First-principles data

We ran r2SCAN+rVV10 on a vacuum-separated ZrO2 (010) slab containing 4 cation layers and constructed from the monoclinic structure (space group P21/c) (unpassivated) (remark: not checked against measurements; the film left that phase as it relaxed, and what it became depends on the search) and found that its mean nearest-neighbor cation–anion distance in cation layer 1 from the surface (two-face average) is 2.089 Å and its mean nearest-neighbor cation–anion distance in cation layer 2 from the surface (two-face average) is 2.144 Å.
When an unsupported (210) nanosheet comprising 7 cationic layers of antipolar Pbca-HfO2 (bare slab, Miller indices for a 10.0 × 5.2 × 5.0 Å cell) is calculated with r2SCAN+rVV10 (remark: not checked against measurements), the average bond length d_avg in cation layer 1 counted from the side where the vacuum level is higher is 2.039 Å, the average bond length d_avg in cation layer 2 counted from the side where the vacuum level is higher is 2.135 Å, the average bond length d_avg in cation layer 3 counted from the side where the vacuum level is higher is 2.133 Å, the average bond length d_avg in cation layer 4 counted from the side where the vacuum level is higher is 2.133 Å, the average bond length d_avg in cation layer 5 counted from the side where the vacuum level is higher is 2.128 Å and the average bond length d_avg in cation layer 6 counted from the side where the vacuum level is higher is 2.128 Å.